Formula; Space group; lab value; Functional; Remark; Result
CsCl-type nickel beryllide; -; Young's modulus = 186 GPa (B2), density = 6.252 g/cm³ (X-ray density); DFT (r2SCAN); -; "shear modulus 70.8 GPa; Young's modulus 190 GPa; Poisson ratio 0.34; density 6.48 g/cm³; hydrostatic bulk modulus 199 GPa; universal anisotropy index 7.3"
Ca2MgZn4Al3; P-4m2; -; DFT (r2SCAN); metallic, and in good metals electrons carry most of the heat; "bulk over shear modulus 2.23; longitudinal sound speed 5.00 km/s; transverse sound speed 2.65 km/s; mean sound speed 2.96 km/s; Debye temperature 324 K; minimum lattice thermal conductivity 0.78 W/(m K)"
BaIr4In2Ge4; I-42m; -; DFT (r2SCAN); -; distance to the next valence band 0.35 eV
MoPd3Cu2; P4/mmm, no. 123; -; DFT (r2SCAN); -; "electrons per atom (filled shells, Mo 4d) 5.1; band centre from the Fermi level (filled shells, Mo 4d) -2.63 eV; electrons per atom (filled shells, Pd 4d) 9.3; band centre from the Fermi level (filled shells, Pd 4d) -3.15 eV; electrons per atom (filled shells, Cu 3d) 9.8; band centre from the Fermi level (filled shells, Cu 3d) -2.23 eV"
CuInZrSe3; Cmcm; -; DFT (r2SCAN); -; "electrons per atom (filled shells, Cu 3d) 9.7; band centre from the valence band top (filled shells, Cu 3d) -2.66 eV; electrons per atom (filled shells, In 5s) 1.8; band centre from the valence band top (filled shells, In 5s) -3.53 eV; electrons per atom (filled shells, In 5p) 1.0; electrons per atom (filled shells, Zr 4d) 2.8"
Cs2GeS4; C2/m, no. 12; Cs2GeS4 (monoclinic): density = 3.45 g/cm³ (calculated from lattice parameters, X-ray); r²SCAN+rVV10; -; "energy above hull 0.0 meV/atom; cohesive energy 3.57 eV/atom; density 3.49 g/cm³"
Mg4Zn3Ga; R-3m; -; DFT (r2SCAN); -; "electrons per atom (filled shells, Zn 3d) 10; band centre from the Fermi level (filled shells, Zn 3d) -7.72 eV; electrons per atom (filled shells, Ga 4s) 1.7; band centre from the Fermi level (filled shells, Ga 4s) -6.44 eV; electrons per atom (filled shells, Ga 4p) 3.6; band centre from the Fermi level (filled shells, Ga 4p) -2.94 eV"
wurtzstannite Cu2HgGeS4; -; -; DFT (r2SCAN); -; "elastic constant (C11) 117 GPa; elastic constant (C12) 59.1 GPa; elastic constant (C13) 48.7 GPa; elastic constant (C22) 111 GPa; elastic constant (C23) 45.8 GPa; elastic constant (C33) 146 GPa"
Y2ZrP3; I4/mmm, no. 139; -; DFT (r2SCAN); -; "interband ε2 (3 eV) 11; interband ε2 (5 eV) 8.2"
Ca2Ag4In3; Cmce; -; DFT (r2SCAN); -; "field gradient Vzz (Ca) 1.35 ×10²¹ V/m²; field gradient's asymmetry (Ca) 0.05; quadrupole coupling size (Ca) 1.33 MHz; highest NQR line (Ca) 0.284 MHz"
Co4AuGa5; P4/mmm, no. 123; -; DFT (r2SCAN); elastically unstable; density 10.2 g/cm³
YCoGa; C2/m; -; DFT (r2SCAN); -; "mean Bader charge (Y) 1.57 e; mean Bader charge (Co) -0.82 e; mean Bader charge (Ga) -0.75 e"
Cs3Sr2US6; C2/m, no. 12; -; r²SCAN+rVV10; -; "nearest neighbours (U–S) 2.65 Å; nearest neighbours (Sr–S) 2.99 Å; nearest neighbours (Cs–S) 3.43 Å"
Mn5Ga3Ge2; Cmcm, no. 63; -; DFT (r2SCAN); -; bulk modulus 62 GPa
K3VO2S2; P21/c; -; DFT (r2SCAN); -; distance to the next valence band 0.00 eV
LaTl2Sn; P4/mmm; -; DFT (r2SCAN); -; states at the Fermi level 0.61 per eV per atom
MgCdTe2; P3m1; -; r²SCAN+rVV10; -; "energy above hull 77 meV/atom; cohesive energy 2.73 eV/atom; density 5.27 g/cm³; formation energy with spin-orbit coupling -0.688 eV/atom"
Sr2PdZn4Ge3; P-4m2, no. 115; -; DFT (r2SCAN); -; "unscreened plasma energy of free electrons 3.78 eV; least unscreened plasma energy over polarisations 2.71 eV; lowest plasmon 12.94 eV; sunlight absorbed by an opaque piece 47 %; daylight through a 10 nm film 21 %; width of hyperbolic range 0.00 eV"
K2AgF5; C2/c; -; DFT (r2SCAN); -; density 3.30 g/cm³
Ca3Zn3In8; Immm, no. 71; -; DFT (r2SCAN); -; "plasma frequency 4.26 eV; rms Fermi velocity 7.15 ×10⁵ m/s; resistivity times mean free path 20.6 ×10⁻¹⁶ Ω m²; lowest plasma frequency 4.18 eV; highest plasma frequency 4.33 eV; resistivity times mean free path along best axis 19.2 ×10⁻¹⁶ Ω m²"
Zr3RhGa5; P-62m, no. 189; -; DFT (r2SCAN); -; "absorption of a small sphere in water (400 to 700 nm) 9.9 μm²/μm³; absorption of a small sphere in water (700 to 1350 nm) 3.9 μm²/μm³"
CsAtF2; R-3m, no. 166; -; r²SCAN shifted to the HSE06 gap + SOC; -; "refractive index at long wavelengths 1.61; electronic permittivity 2.59; refractive index at 589 nm 1.64; birefringence at long wavelengths 0.119; birefringence at 589 nm 0.119; onset of direct absorption at 1 per μm 3.38 eV"
Ca2MnAs2; Cmc21, no. 36; -; DFT (r2SCAN); -; "largest spin moment within a sphere 4.04 μB; best other order less best altermagnet -58 meV per magnetic atom"
NaBaBS3; C2/m, no. 12; -; DFT (r2SCAN); -; "electrons per atom (filled shells, Ba 5p) 6.0; band centre from the valence band top (filled shells, Ba 5p) -12.28 eV; electrons per atom (filled shells, B 2p) 2.3; electrons per atom (filled shells, S 3p) 4.9; band centre from the valence band top (filled shells, S 3p) -2.09 eV"